First-principles data

We ran GGA-PBEsol on Al1 Ga1 La2 O6 [P4/mmm] (1/1 superlattice) and found that its energy of formation is -3.1 eV per atom.
We ran LDA on Mo2 S1 Se1 Te2 [P3m1] (remark: doubtful: it includes the strain energy of another functional's geometry) and found that its energy of formation is -0.6 eV per atom.
When Al1 As1 In1 Sb1 [R3m] is calculated with PET-OMAD-S (machine-learned potential), the energy of formation is -0.2 eV per atom.
We ran r²SCAN on Al2 Ba1 La1 Si2 [P6mm] (1/1 superlattice) (remark: doubtful: it includes the strain energy of another functional's geometry) and found that its energy of formation is -0.4 eV per atom.
We ran PET-OMAD-S (machine-learned potential) on Cl6 Cs2 In1 Tl1 [R3m] (2/2 superlattice) and found that its energy of formation is -1.5 eV per atom.
When CsTlCl3 [Fm-3m] is calculated with GGA-PBE, the energy of formation is -1.4 eV per atom.
We ran GGA-PBE on Ge2 Mo1 Si2 W1 [P4mm] (2/2 superlattice) and found that its energy of formation is -0.2 eV per atom.
When Ge1 Hf2 O8 Si1 [I-4] is calculated with MACE-MPA-0 (machine-learned potential), the energy of formation is -3.0 eV per atom.
We ran PET-OMAD-S (machine-learned potential) on a 2D sheet of tantalum diselenide (remark: doubtful: it includes the strain energy of another functional's geometry) and found that its energy of formation is -0.8 eV per atom.
When Hf1 O8 Si1 Sn1 Zr1 [I-4m2] (1/1 superlattice) is calculated with GGA-PBE, the energy of formation is -2.7 eV per atom.
We ran MS2 on CdMgZn2Se2S2 [P3m1] (2 + 2 superlattice) (remark: doubtful: it includes the strain energy of another functional's geometry) and found that its energy of formation is -0.8 eV per atom.
When Cu1 Mg2 O4 Zn1 [P-6m2] (1/1 superlattice) is calculated with GGA-PBEsol, the energy of formation is -1.9 eV per atom.